Computed values

MnPdS2 in R-3m; vdW-DF2 (remark: doubtful: it includes the strain energy of another functional's geometry); energy of formation: -0.60 eV/atom